Computed values

Crystal, Space group, Theory, Remark, Result
barium hafnium nitride (BaHfN2), No. 129, PET-OMAD-S (machine-learned potential), -, elastic stiffness c44 22.76 GPa; isotropic Poisson ratio (VRH) 0.397; isotropic aggregate VP 4.152 km s⁻¹; shear sound speed (polycrystalline) 1.718 km s⁻¹; θD^el 222.8 K
tin silicide (SnSi5), No. 119, GFN1-xTB (tight binding), -, elastic stiffness c44 42.09 GPa; isotropic Poisson ratio (VRH) 0.302; calculated Vickers hardness (empirical relation) 5.567 GPa; isotropic aggregate VP 6.518 km s⁻¹; shear sound speed (polycrystalline) 3.468 km s⁻¹; θD^el 403.4 K
InAg6Al, P-6m2, MACE-MPA-0 (machine-learned potential), -, elastic stiffness c44 23.76 GPa; isotropic Poisson ratio (VRH) 0.362; isotropic aggregate VP 3.509 km s⁻¹; shear sound speed (polycrystalline) 1.632 km s⁻¹; θD^el 208.5 K
niobium tungsten oxide (Nb3WO6), No. 146, PET-MAD-S 1.6 (machine-learned potential), doubtful: the cell is unstable against strain in DFT, elastic stiffness c44 144.9 GPa; isotropic Poisson ratio (VRH) 0.328; isotropic aggregate VP 6.507 km s⁻¹; shear sound speed (polycrystalline) 3.290 km s⁻¹; θD^el 488.1 K
MgAu2SiTe4, I-42m, PBEsol, -, elastic stiffness c44 21.18 GPa; isotropic Poisson ratio (VRH) 0.371; isotropic aggregate VP 3.286 km s⁻¹; shear sound speed (polycrystalline) 1.488 km s⁻¹; θD^el 160.7 K
MgAuCuGa, F-43m, HSE06, -, elastic stiffness c44 50.99 GPa; isotropic Poisson ratio (VRH) 0.387
Hf3VCN3, No. 107, PET-OMat-S (machine-learned potential), not the ground state, elastic stiffness c44 130.6 GPa; isotropic Poisson ratio (VRH) 0.241; isotropic aggregate VP 6.147 km s⁻¹; shear sound speed (polycrystalline) 3.592 km s⁻¹; θD^el 527.2 K
ordered K0.5Na0.5AlSi, No. 99, PET-OMat-S (machine-learned potential), -, elastic stiffness c44 5.77 GPa; isotropic Poisson ratio (VRH) 0.317; isotropic aggregate VP 4.614 km s⁻¹; shear sound speed (polycrystalline) 2.389 km s⁻¹; θD^el 276.3 K